DFT results

Calculations on As on Se's site in orthorhombic SiSe2 (space group Ibam) with r2SCAN+rVV10, against HSE06's band edges yield a depth ΔE of the deepest defect level from the closer of Ec and Ev of 1.09 eV, a donor transition level below the conduction band minimum of 2.25 eV, an acceptor CTL w.r.t. VBM of 1.53 eV, a classical energy barrier to non-radiative capture at the defect of 1.43 eV and a peak position of the acceptor luminescence band of 1.26 eV. Calculations on Mg2PbO4 (space group P4_122) with r²SCAN yield a shear modulus μ of 63 GPa and a Young modulus of 163 GPa. Calculations on SnGeO4 (space group I41md) with r²SCAN yield a mean atomic volume of 11 A^3/atom. Calculations on In3Ni (space group Cm) with r²SCAN yield a mean atomic volume of 22 A^3/atom.